DFT results

When the reaction O-Ni(iPr-amd)* + H2S → O-Ni(SH)* + HiPr-amd (co-reactant's ligand exchange; following O-H* + Ni(iPr-amd)2 → O-Ni(iPr-amd)* + HiPr-amd; the grafted Ni is bonded to one O and one OH of the surface; iPr-amd = N,N'-diisopropylacetamidinato) on α-cristobalite SiO₂(101) with 4.9 single Si-OH groups per nm² (slab model with a 1.63 nm² lateral cell) is calculated with HSE06-D3(BJ)//r²SCAN+rVV10 (remark: not checked against measurements; the reference surface isn't in its lowest form; the reference surface relaxed to a lower form), the precursor-state adsorption energy before reaction (negative = bound) is -0.54 eV, the ΔE_rxn from the separated reactants to the separated products is 0.15 eV, the reaction energy from separated reactants to adsorbed products, before desorption is -0.81 eV and the desorption energy E_des (gaseous product) is 0.96 eV.